Compound, System, Method, Remark, Formation energy at the VBM for charge state +2 [eV]
monoclinic hafnium oxide, "Agᵢ defect, in the growth that favours it most", r2SCAN with HSE06 band edges, further charges may be stable, 0.04